Simulation summary

r²SCAN run on MoN (molybdenum mononitride) (#186) finished: D(E) averaged from about 0.2 eV below to about 0.2 eV above EF = 0.602 states/eV per atom
PBE run on hcp hafnium (#194) finished: D(E) averaged from about 0.2 eV below to about 0.2 eV above EF = 0.801 states/eV per atom, ⟨vF⟩ = 3.595 10⁵ m/s
MS2 run on SbNbBi2Br2 (#187), at the lattice parameters of SbNbBi2I2 finished: D(E) averaged from about 0.2 eV below to about 0.2 eV above EF = 0.705 states/eV per atom
PBEsol run on Pb2CuWO6 (#87) finished: D(E) averaged from about 0.2 eV below to about 0.2 eV above EF = 0.293 states/eV per atom
r²SCAN run on fluorite-type cobalt disilicide finished: D(E) averaged from about 0.2 eV below to about 0.2 eV above EF = 0.329 states/eV per atom, ⟨vF⟩ = 7.811 10⁵ m/s
PBE+D3(BJ) run on TaSn2Se6 (#164), (0001) in-plane biaxial strain of +3%, no out-of-plane cell relaxation finished: D(E) averaged from about 0.2 eV below to about 0.2 eV above EF = 0.308 states/eV per atom, energy difference ΔE with respect to the unstrained lattice = 18.44 meV/atom, ⟨σ∥⟩ (tension positive) = 3.811 GPa
PBEsol run on Ti3CN2 (Immm) finished: D(E) averaged from about 0.2 eV below to about 0.2 eV above EF = 0.364 states/eV per atom
PBEsol run on Zr5C2N3 (R-3m), -1.5% biaxial strain in the (0001) plane finished: D(E) averaged from about 0.2 eV below to about 0.2 eV above EF = 0.246 states/eV per atom, energy difference ΔE with respect to the unstrained lattice = 9.194 meV/atom, ⟨σ∥⟩ (tension positive) = -8.079 GPa
PBEsol run on CuPt-ordered Ga2AsSb (R3m), +2.4% biaxial strain in the (11-20) plane, other dimensions held finished: D(E) averaged from about 0.2 eV below to about 0.2 eV above EF = 0.036 states/eV per atom, energy difference ΔE with respect to the unstrained lattice = 11.89 meV/atom, ⟨σ∥⟩ (tension positive) = 3.069 GPa
WC run on PdAuSn8 (#21) (remark: doubtful) finished: D(E) averaged from about 0.2 eV below to about 0.2 eV above EF = 0.409 states/eV per atom
revPBE run on W3Re (#223) finished: D(E) averaged from about 0.2 eV below to about 0.2 eV above EF = 0.884 states/eV per atom
PBEsol+D3 run on GaS (gallium(II) sulfide) (#194), initial structure: wurtzite finished: D(E) averaged from about 0.2 eV below to about 0.2 eV above EF = 0.372 states/eV per atom, ⟨vF⟩ = 6.632 10⁵ m/s, energy relative to the P63/mmc phase = 280.6 meV/atom
LDA run on NiSiF6 (P4/mmm) finished: D(E) averaged from about 0.2 eV below to about 0.2 eV above EF = 0.361 states/eV per atom, near-EF spin polarization = -73.01 %, maximum local spin moment = 1.030 μ_B
PBEsol run on ordered Au2PbP1.5Sb0.5 (#8), +2% uniaxial deformation along [100] finished: D(E) averaged from about 0.2 eV below to about 0.2 eV above EF = 0.345 states/eV per atom, energy difference ΔE with respect to the unstrained lattice = 3.338 meV/atom, tension-positive uniaxial stress = 2.420 GPa
PBEsol run on CoCdSb2S2 (#6) finished: D(E) averaged from about 0.2 eV below to about 0.2 eV above EF = 0.246 states/eV per atom
LDA run on MnFe3N (P4/mmm) finished: D(E) averaged from about 0.2 eV below to about 0.2 eV above EF = 1.002 states/eV per atom, near-EF spin polarization = -35.02 %, maximum local spin moment = 3.042 μ_B